Calculated properties

According to PBE+U, a fluorine atom occupying an oxygen lattice site (FO) in cubic MnTiSr2O6 (space group Fm-3m, no. 225) (1 in 24) (remark: not the ground state) has a net spin moment of the cell of 13 μB and a largest spin moment on one atom of 3.149 μB.
According to DFT (PBE), a neutral hydrogen interstitial defect (H_{i}) in tetragonal ZrHf3O8 (space group I-42m, no. 121) (24-atom cell) (remark: doubtful) has a net spin moment of the cell of 0.235 μB and a largest spin moment on one atom of 0.042 μB.
At the PBEsol+D3(BJ) level, a neutral Cd vacancy in CdZnTe2 (space group R3m) (28-atom cell) (remark: doubtful: the moment doesn't fit the electron count, so bands are partly filled on this k-mesh) shows a net spin moment of the cell of 0.510 μB and a largest spin moment on one atom of 0.091 μB.
According to DFT (PBEsol), a neutral vacancy on the sodium sublattice (VNa) in rhombohedral NaPF6 (space group R-3, no. 148) (32-atom cell) has a net spin moment of the cell of 1 μB and a largest spin moment on one atom of 0.068 μB.
According to DFT (r2SCAN), a phosphorus atom occupying a sulfur lattice site (PS) in trigonal In4TeSe2S (space group P3m1, no. 156) (1 in 4) (remark: doubtful: the moment doesn't fit the electron count, so bands are partly filled on this k-mesh) has a net spin moment of the cell of 0.754 μB and a largest spin moment on one atom of 0.108 μB.
At the DFT (PBEsol) level, a neutral Al vacancy (site 1 of 3) in InGa2Al3N6 (space group Cm) (36-atom cell) shows a net spin moment of the cell of 3 μB and a largest spin moment on one atom of 0.453 μB.
According to DFT-LDA, a fluorine atom occupying an oxygen lattice site (FO) (next to 1 Ge, 1 Mg and 2 Zn) in orthorhombic ZnMgGeO4 (space group Imma, no. 74) (1 in 16) (remark: doubtful) has a net spin moment of the cell of 0.077 μB and a largest spin moment on one atom of 0.045 μB.
At the DFT (PBE) level, a nitrogen atom occupying an oxygen lattice site (NO) (site 3 of 5) in orthorhombic Ti3SrBa2O9 (space group Amm2, no. 38) (5.56% N) shows a net spin moment of the cell of 1 μB and a largest spin moment on one atom of 0.819 μB.